Calculated properties

[r²SCAN+rVV10] RuAl(110) (Pm-3m)/CoSn(10-10) (P6/mmm): W_sep = 3.37 J m-2, shortest film–substrate distance = 2.25 angstrom, ΔΦ (film relative to the substrate) = 0.48 eV
[DFT-HSE06] type-B CoSi2(111)/Si(111) contact with Pt dopant on the interfacial Co site, 1.95×10¹⁴ per cm² (remark: an idealized interface; the same calculation in r2SCAN failed its lab check): change in n-type Schottky barrier height (doped − undoped) = -0.18 eV
[r²SCAN+rVV10] ScPdSb(110) (F-43m)/InAs(110) (F-43m): W_sep = 1.75 J m-2, shortest film–substrate distance = 2.58 angstrom, interface dipole potential step ΔV = 0.01 eV
[r²SCAN+rVV10 with HSE06 band edges] PbF2(111)–Au(001) interface: barrier height ΦBn = 2.84 eV
[DFT-r2SCAN] NiGe(010)/Ge(001) interface with S substituted for Ge, 0.78×10¹⁴ per cm² (remark: the reference site may not be converged; an idealized interface; this method failed its lab check): interfacial segregation energy (Ge bulk reference) = -1.90 eV, bulk-to-interface segregation energy ΔE_seg (NiGe bulk reference) = -0.70 eV
[r²SCAN+rVV10 with HSE06 band edges] P-4m2 InGaP2(112) [zincblende (110)] on Fd-3m Si(110), fit 2 (remark: not checked against measurements): band offset VBM(film) − VBM(substrate) = -0.19 eV, band offset CBM(film) − CBM(substrate) = 0.47 eV
[DFT-r2SCAN] interface of NiSi2(111) on Si(111), type B (remark: an idealized interface; this method failed its lab check): n-type SBH = 0.69 eV, Schottky barrier height to p-type material, φBp = 0.09 eV
[r²SCAN+rVV10] Ga2O3(01-12) (R-3c)/Nb(100) (Im-3m) (remark: carriers leaked into the film; an idealized interface; this method failed its lab check): inverse interfacial capacitance density including ionic relaxation = -1.4 m²/F, interface contribution to EOT (relaxed ions) = -0.5 angstrom
[DFT-r2SCAN] crystalline Mo3AlN4/a-HfSiO4 gate stack (remark: a learned potential made the glass; this method failed its lab check): eWF = 3.931 eV
[r²SCAN+rVV10] Pmmn RuB2(110) on F-43m SiGe(110) (remark: this method failed a lab check: work of separation): W_sep = 2.98 J m-2
[r²SCAN+rVV10] NiGe(101) (Pnma)/TiN(100) (Fm-3m): W_sep = 1.90 J m-2, shortest film–substrate distance = 1.96 angstrom, ΔΦ (film relative to the substrate) = 1.91 eV
[r²SCAN+rVV10] WO3(−101)–Pd(001) interface: metal–substrate distance = 1.71 angstrom
[DFT-r2SCAN] Se in place of Si at the interface of WSi2(110) on Si(111), 0.49×10¹⁴ per cm² (remark: the contact is strongly strained; an idealized interface; this method failed its lab check): interfacial segregation energy (Si bulk reference) = -1.83 eV, bulk-to-interface segregation energy ΔE_seg (WSi2 bulk reference) = -2.96 eV
[r²SCAN+rVV10] Al4CO4(110) (Cmc21)/ZnTiO3(0001) (R-3): W_sep = 1.35 J m-2, shortest film–substrate distance = 1.84 angstrom, interface dipole potential step ΔV = 0.79 eV
[r²SCAN+rVV10 with HSE06 band edges] C2221 Y3TaO7(100) on Cmc21 Y3GaO6(110): band offset VBM(film) − VBM(substrate) = 0.72 eV, band offset CBM(film) − CBM(substrate) = 0.35 eV
[r²SCAN+rVV10 with HSE06 band edges] HfMo2(111) (Fd-3m) deposited on BaSi2O5(100) (Pnma) (remark: this method failed a lab check: a barrier's change between two metals on one substrate): barrier height ΦBn = 1.13 eV, barrier height ΦBp = 5.55 eV
[DFT-r2SCAN] a-Hf0.8Si0.2O2/InGaAs2 insulator-semiconductor interface (remark: a learned potential made the glass; this method failed its lab check): insulator density = 7.285 g/cm³, ε∞ of the gate dielectric = 3.510
[r²SCAN+rVV10 with HSE06 band edges] B(10-11) (R-3m)/LiB3O5(210) (Pna21) interface: band offset VBM(film) − VBM(substrate) = 4.30 eV, band offset CBM(film) − CBM(substrate) = -2.07 eV
[r²SCAN+rVV10] HfH2(101) (I4/mmm)/RuAl(110) (Pm-3m): W_sep = 3.67 J m-2, shortest film–substrate distance = 1.77 angstrom, ΔΦ (film relative to the substrate) = -1.09 eV
[DFT-HSE06] Mg substituting for Ga at the As-terminated ErAs(001)/GaAs(001) interface, 1.56×10¹⁴ per cm² (remark: an idealized interface; the same calculation in r2SCAN failed its lab check on Si and Ge): energy change on moving the impurity from the main interface site to the Ga site in the bulk of GaAs = 0.29 eV, ΔE vs. main interface site (Ga site, GaAs atomic layer 4) = 0.00 eV, energy for Ga-site substitution in the second GaAs atomic layer with respect to the main interfacial site = 0.07 eV
[r²SCAN+rVV10] MoO2(100) (P42/mnm)/NbAu2(10-10) (P6/mmm): W_sep = 3.14 J m-2, shortest film–substrate distance = 1.98 angstrom, ΔΦ (film relative to the substrate) = 2.15 eV
[r²SCAN with HSE06 band edges] TaB2 on AlN(0001) (remark: this method failed its lab check): barrier height ΦBn = 2.72 eV, barrier height ΦBp = 2.89 eV
[DFT-r2SCAN] Ni2B/ZnO(0001) metal-semiconductor junction: interface energy per unit area = 0.62 J m-2
[r²SCAN+rVV10] Im-3m Ta(100) on Pna21 MgSiN2(100) (remark: this method failed a lab check: work of separation): W_sep = 2.71 J m-2